First-principles data

A film with its surfaces parallel to the (10-10) planes of CdSe (about 11 Å thick, with Te for the outermost Se) was studied in HSE03, where its electron affinity χ equals 3.90 eV. An ultrathin sheet of ZrSSe (P3m1) (3 layers) was studied in rev-vdW-DF2, where its average nearest-neighbor distance ⟨dNN⟩ equals 2.608 Å, its thickness d from the bottommost to the topmost atom equals 15.08 Å and its mean layer spacing equals 6.020 Å. Within DFT-PBE, Li2TaNbO6 (C2) is found to have a volume per atom of 12.5 Å³ per atom. Within DFT-PBEsol, AlIn3P4 (P-43m) is found to have a GH of 35.19 GPa, an E_Hill of 90.87 GPa, an energy relative to the composition-weighted average of AlP and InP in their F-43m forms of 7.243 meV atom⁻¹, a Poisson's ratio (Voigt–Reuss–Hill average) of 0.291, a Vickers hardness HV from an empirical formula of 5.313 GPa and an aggregate compressional wave velocity VP of 5.277 km/s.